Computed values

| Compound | Space group | Case | Functional | Remark | Result |
|---|---|---|---|---|---|
| MoRu2Co | P-6m2 | (11-20) surface, 5.4 Å film | WC | doubtful: it includes the strain energy of another functional's geometry | surface energy 3.18 J m-2 |
| Ti2WC2 | R3m | - | MS-PBEl | doubtful: it includes the strain energy of another functional's geometry | formation energy -0.64 eV per atom |
| Zn3Al2S5Se | R3 | - | SCAN0 | - | theoretical maximum gap around the Fermi energy 4.450 eV; theoretical electronic gap between occupied and empty levels 4.450 eV |
| CaGa4 (010) surface | C2/m, monoclinic | t_film = 12.1 Å | PBEsol | - | surface energy 0.99 J m-2 |
| ScTiVIr2 | I-4m2, tetragonal | - | r2SCAN | - | Debye temperature from elastic constants 272.4 K |
| PbSbO2I | - | (110) surface slab, ≈11-Å-thick layer with the outermost I substituted by Br, indices in the ordered crystal's lattice basis | r2SCAN | - | ionization potential (IP) 6.05 eV |
| Pb5S2SeTe2 | Imm2 | - | PBEsol | - | atomic volume 29.3 Å³ per atom |
| MnTeMoO6 | P21212, orthorhombic | two-dimensional (2D) nanosheet, 1-layer-thick film | r2SCAN+rVV10 | not the ground state | mean nearest-neighbor separation 1.849 Å; thickness d from the bottommost to the topmost atom 7.633 Å; length of lattice vector a 5.060 Å; b lattice parameter 5.298 Å |